DFT results

DFT (r2SCAN) run on ScMn8Ge4 in P6/mmm finished: largest site-resolved magnetic moment = 4.06 μB, μ_0M = 0.42 T, magnitude of the spin polarisation P at the Fermi energy = 72 %, energy by which FM order is favored over the best competing order = -153 meV per magnetic atom
r2SCAN+rVV10 run on Li2MnF5 in C2/c finished: largest site-resolved magnetic moment = 3.24 μB, μ_0M = 0.00 T, energy by which FM order is favored over the best competing order = -13 meV per magnetic atom
DFT (r2SCAN) run on LaFeGe3 in I4mm finished: largest site-resolved magnetic moment = 1.69 μB, μ_0M = 0.14 T, magnitude of the spin polarisation P at the Fermi energy = 7 %, energy by which FM order is favored over the best competing order = 49 meV per magnetic atom
DFT (r2SCAN) run on CeNi5 in P6/mmm finished: largest site-resolved magnetic moment = 0.47 μB, μ_0M = 0.16 T, magnitude of the spin polarisation P at the Fermi energy = 53 %
r2SCAN+U run on ScMoO3 in R32 finished: largest site-resolved magnetic moment = 1.75 μB, μ_0M = 0.00 T
DFT (PBE) run on Li9Co2Al3 in P4/mmm finished: largest site-resolved magnetic moment = 0.28 μB, μ_0M = 0.03 T, magnitude of the spin polarisation P at the Fermi energy = 20 %, energy by which FM order is favored over the best competing order = 0.0 meV per magnetic atom
DFT (r2SCAN) run on NaMnSeS in Pmmn finished: largest site-resolved magnetic moment = 3.67 μB, μ_0M = 0.00 T, energy by which FM order is favored over the best competing order = -77 meV per magnetic atom
r2SCAN+rVV10 run on NaNb3Se6 in P-62m finished: largest site-resolved magnetic moment = 0.36 μB, μ_0M = 0.00 T, magnitude of the spin polarisation P at the Fermi energy = 0.0 %, energy by which FM order is favored over the best competing order = -8 meV per magnetic atom
r2SCAN+U run on SrLaCoFeO6 in R-3 finished: largest site-resolved magnetic moment = 3.73 μB, μ_0M = 0.61 T, energy by which FM order is favored over the best competing order = 58 meV per magnetic atom
DFT (r2SCAN) run on Sc4Ru7As6 in Im-3m (remark: the magnetic order is undecided) finished: largest site-resolved magnetic moment = 0.09 μB, μ_0M = 0.02 T, magnitude of the spin polarisation P at the Fermi energy = 23 %, energy by which FM order is favored over the best competing order = 0.0 meV per magnetic atom
r2SCAN+rVV10 run on Cs2NaTeBr6 in I4/mmm finished: largest site-resolved magnetic moment = 0.34 μB, μ_0M = 0.00 T
r2SCAN+U run on CoMn2F6 in P-31m finished: largest site-resolved magnetic moment = 4.27 μB, μ_0M = 0.74 T, energy by which FM order is favored over the best competing order = -25 meV per magnetic atom